First-principles data

| formula | space group | system | method | quadrupole coupling eQVzz/h of ¹¹⁵In [MHz] | net spin on the atom (in its Voronoi cell) [electrons] |
|---|---|---|---|---|---|
| bixbyite In$_{2}$O$_{3}$ | - | Al substituting for In, charge +1, spin 1/2, on the In site with 6 O at a mean 2.19 Å, about C2 symmetry, nucleus: In with 6 O at 2.17 to 2.25 Å, 4.84 Å from the atom with the most spin, mean of 2 alike | PBEsol on HSE06 geometries | 154 | 0.000 |
| InGaZnO$_{4}$ | P2/m, #10 | defect pair of an In vacancy defect and a Ga-on-Zn antisite, Ga and Zn ordered in rows, charge -1, spin 1/2, on the In site with 6 O at a mean 2.19 Å, about Cs symmetry, nucleus: In with 6 O at 2.10 to 2.27 Å, 2.22 Å from the atom with the most spin, mean of 2 alike | r2SCAN on HSE06 geometries | 140 | -0.006 |